First-principles data

PN5S3F2 (space group R3m), interstitial Li | r2SCAN+rVV10, against HSE06's band edges | depth of the donor charge transition level from the CBM 1.35 eV | depth of the defect's deepest level from the nearer band edge 1.35 eV
rhombohedral ordered LiTa0.125Nb0.875O3 (space group R3), substitutional vanadium impurity at the Nb site | r2SCAN, against HSE06's band edges | depth of the donor charge transition level from the CBM 3.81 eV | EA − EV 3.48 eV | depth of the defect's deepest level from the nearer band edge 1.56 eV | defect emission peak energy 2.37 eV | classical energy barrier to non-radiative capture at the defect 1.28 eV
orthorhombic Al2SnO4 (space group Ama2), interstitial Zn | r2SCAN, against HSE06's band edges | depth of the donor charge transition level from the CBM 1.81 eV | EA − EV 3.97 eV | depth of the defect's deepest level from the nearer band edge 1.81 eV
orthorhombic MgF2 (space group Pbcn), interstitial Li | a hydrogen-like model (on r2SCAN's band mass) (remark: a hydrogen-like estimate) | depth of the donor charge transition level from the CBM 0.25 eV | depth of the defect's deepest level from the nearer band edge 0.25 eV
PdSe2 (space group C2/c), interstitial Zn | a hydrogen-like model (on r2SCAN's band mass) (remark: a hydrogen-like estimate) | depth of the donor charge transition level from the CBM 0.01 eV | depth of the defect's deepest level from the nearer band edge 0.02 eV
tetragonal ordered Ge0.75Si0.25 (space group P-4m2), interstitial C | r2SCAN, against HSE06's band edges | depth of the donor charge transition level from the CBM 0.84 eV | EA − EV 0.66 eV | depth of the defect's deepest level from the nearer band edge 0.25 eV
monoclinic Cu2ZnGeTeS3 (space group Cm), substitutional Zr impurity at the Cu site | r2SCAN, against HSE06's band edges | depth of the donor charge transition level from the CBM 0.55 eV | EA − EV 0.58 eV | depth of the defect's deepest level from the nearer band edge 0.55 eV | defect emission peak energy 0.14 eV | classical energy barrier to non-radiative capture at the defect 0.01 eV
tetragonal AgCuHgSnSe4 (space group I-4), interstitial H | a hydrogen-like model (on r2SCAN's band mass) (remark: a hydrogen-like estimate) | depth of the donor charge transition level from the CBM 0.00 eV | depth of the defect's deepest level from the nearer band edge 0.00 eV
kesterite Cu2BeSnSe4, interstitial N | r2SCAN, against HSE06's band edges | depth of the donor charge transition level from the CBM 0.77 eV | EA − EV 0.77 eV | depth of the defect's deepest level from the nearer band edge 0.43 eV
hexagonal MoN2 (space group P-6m2), substitutional S impurity at the N site | a hydrogen-like model (on r2SCAN's band mass) (remark: a hydrogen-like estimate) | depth of the donor charge transition level from the CBM 0.04 eV | depth of the defect's deepest level from the nearer band edge 0.04 eV
monoclinic ordered In0.25Ga0.75N (space group Cm), substitutional Pt impurity at the In site | r2SCAN, against HSE06's band edges | depth of the donor charge transition level from the CBM 0.97 eV | EA − EV 2.03 eV | depth of the defect's deepest level from the nearer band edge 0.97 eV
trigonal PtS2 (space group P-3m1), interstitial Na | a hydrogen-like model (on r2SCAN+rVV10's band mass) (remark: a hydrogen-like estimate) | depth of the donor charge transition level from the CBM 0.02 eV | depth of the defect's deepest level from the nearer band edge 0.02 eV
Ag2BeSiS4 (space group I-4), interstitial Cl | r2SCAN, against HSE06's band edges | depth of the donor charge transition level from the CBM 2.13 eV | EA − EV 1.25 eV | depth of the defect's deepest level from the nearer band edge 1.25 eV
rhombohedral La3YO6 (space group R-3), interstitial Ag | r2SCAN, against HSE06's band edges | depth of the donor charge transition level from the CBM 1.22 eV | EA − EV 4.17 eV | depth of the defect's deepest level from the nearer band edge 1.22 eV
orthorhombic ordered Sn0.75Ge0.25O2 (space group Immm), interstitial Ga | a hydrogen-like model (on r2SCAN's band mass) (remark: a hydrogen-like estimate) | depth of the donor charge transition level from the CBM 0.02 eV
Sc2S3 (space group Fddd), Pd on Sc's site | r2SCAN, against HSE06's band edges | depth of the donor charge transition level from the CBM 1.10 eV | EA − EV 1.40 eV | depth of the defect's deepest level from the nearer band edge 0.89 eV | defect emission peak energy 0.63 eV | classical energy barrier to non-radiative capture at the defect 0.21 eV
cinnabar (HgS) (space group P3_221), interstitial Na | r2SCAN+rVV10, against HSE06's band edges | depth of the donor charge transition level from the CBM 0.30 eV | EA − EV 1.92 eV | depth of the defect's deepest level from the nearer band edge 0.30 eV
beta-MgMoO4 (space group C2/m), interstitial Se | r2SCAN, against HSE06's band edges | depth of the donor charge transition level from the CBM 2.71 eV | EA − EV 3.67 eV | depth of the defect's deepest level from the nearer band edge 2.49 eV
rhombohedral Sr3MoO6 (space group R-3), substitutional Ca impurity at the Sr site | r2SCAN, against HSE06's band edges | depth of the donor charge transition level from the CBM 2.86 eV
tetragonal MgAl2GeN4 (space group I-42m), N self-interstitial | r2SCAN, against HSE06's band edges | depth of the donor charge transition level from the CBM 2.86 eV | EA − EV 3.05 eV | depth of the defect's deepest level from the nearer band edge 1.85 eV
monoclinic Ag2HgSiTe2Se2 (space group C2), substitutional Bi impurity at the Te site | r2SCAN+rVV10, against HSE06's band edges | depth of the donor charge transition level from the CBM 0.75 eV | EA − EV 0.77 eV | depth of the defect's deepest level from the nearer band edge 0.26 eV | defect emission peak energy 0.54 eV | classical energy barrier to non-radiative capture at the defect 0.33 eV
rhombohedral Y3InO6 (space group R-3), interstitial Fe | r2SCAN, against HSE06's band edges | depth of the donor charge transition level from the CBM 1.88 eV | EA − EV 4.09 eV | depth of the defect's deepest level from the nearer band edge 1.95 eV
MgZn3S4 (space group P-43m), P on S's site | r2SCAN, against HSE06's band edges | depth of the donor charge transition level from the CBM 3.06 eV | EA − EV 1.33 eV | depth of the defect's deepest level from the nearer band edge 1.33 eV
tetragonal Ga4GeSb2Se (space group I-42m), interstitial Cl | r2SCAN, against HSE06's band edges | depth of the donor charge transition level from the CBM 0.17 eV | EA − EV 0.49 eV | depth of the defect's deepest level from the nearer band edge 0.17 eV